Calculated properties

According to r2SCAN+SOC, Lu2AsTe (space group P-6m2) (remark: doubtful: it includes the strain energy of another functional's geometry) has an E_form of -1.49 eV/atom.
At the MS0 level, NbWB2 (space group P1) (P1 order with 60% unlike pairs) (remark: doubtful: it includes the strain energy of another functional's geometry) shows an E_form of -0.52 eV/atom.
According to AM05, AgAuSn (space group F-43m) has an E_form of -0.06 eV/atom.
According to DFT (LDA), Hf3Ti2In3 (space group Immm) (remark: doubtful: it includes the strain energy of another functional's geometry) has an E_form of -0.19 eV/atom.
At the DFT-PBEsol level, stannite copper manganese tin sulfide (space group I-42m) shows an E_form of -0.41 eV/atom.
According to SCAN, Sb2S2Se (space group R-3m) (remark: doubtful: it includes the strain energy of another functional's geometry) has an E_form of -0.21 eV/atom.
According to DFT-r2SCAN, Fe7Co (space group R-3m) has an E_form of -0.06 eV/atom.
According to DFT-PBEsol, Cu2STe (space group R3m) has an E_form of -0.08 eV/atom.
At the DFT-HSE06 level, SrGe2Se3 (space group Immm) shows an E_form of -0.78 eV/atom.
At the MACE-MPA-0 (machine-learned potential) level, USn (space group Pm-3m) shows an E_form of 0.15 eV/atom.
At the rev-vdW-DF2 level, Mo4Ag (space group I4/m) (remark: doubtful: it includes the strain energy of another functional's geometry) shows an E_form of 0.38 eV/atom.
At the DFT-r2SCAN level, CePt2Zn3 (space group P6/mmm) shows an E_form of -0.73 eV/atom.
According to r2SCAN+D3(BJ), TiV3In2Ge2 (space group P3m1) has an E_form of 0.08 eV/atom.
At the LAK level, Ba3Sc2O7 (space group I4/mmm) shows an E_form of -3.07 eV/atom.
According to PET-OMAD-S (machine-learned potential), Mo3CAs (space group Cmcm) has an E_form of -0.15 eV/atom.
At the vdW-DF-cx level, CaLaCo4As4 (space group P4/mmm) shows an E_form of -0.65 eV/atom.
At the PET-OMat-S+D3(BJ) (machine-learned potential) level, Ca4P2HBr (space group R-3m) shows an E_form of -1.30 eV/atom.
According to AM05, Cu2AuIn4 (space group C2/m) (remark: doubtful: it includes the strain energy of another functional's geometry) has an E_form of -0.06 eV/atom.
According to GAM, LiGeBiSe3 (space group P3m1) has an E_form of -0.40 eV/atom.
According to r2SCAN-L, La2Au3Al4Ge (space group P-4m2) (remark: doubtful: it includes the strain energy of another functional's geometry) has an E_form of -0.72 eV/atom.
According to DFT (LDA), TaCu2 (space group Fmmm) (remark: doubtful: it includes the strain energy of another functional's geometry) has an E_form of 0.11 eV/atom.
At the SevenNet-0 (machine-learned potential) level, SrOsF6 (space group R-3m) shows an E_form of -2.48 eV/atom.
At the DFT-PBEsol level, Co5Ir2 (space group C2/m) shows an E_form of 0.04 eV/atom.
According to PET-OMat-S (machine-learned potential), Au6Si (space group P4/mmm) has an E_form of -0.03 eV/atom.
According to LAK, Ti9In2GaN3 (space group P-3m1) (remark: doubtful: it includes the strain energy of another functional's geometry) has an E_form of -0.89 eV/atom.
According to DFT-HSE06, In3AsS3 (space group Cm) has an E_form of -0.54 eV/atom.
At the PET-MAD-S 1.6 (machine-learned potential) level, AgSc3As2Te2 (space group P-4m2) shows an E_form of -0.95 eV/atom.
According to PET-MAD-S 1.6 (machine-learned potential), Ti3NbC2N2 (space group R-3m) has an E_form of -1.45 eV/atom.
At the mBEEF level, Ba2Cd4InSi3 (space group P-4m2) shows an E_form of -0.23 eV/atom.
At the DFT (LDA) level, Pb4Hg2S5Se (space group P3m1) (remark: doubtful: it includes the strain energy of another functional's geometry) shows an E_form of -0.28 eV/atom.
According to OFR2, Ca2HfZr3Ir4 (space group C222) (remark: doubtful: it includes the strain energy of another functional's geometry) has an E_form of -0.75 eV/atom.
At the DFT-r2SCAN level, UFe4Si4 (space group I4/m) (remark: not the ground state; doubtful: it includes the strain energy of another functional's geometry) shows an E_form of -0.16 eV/atom.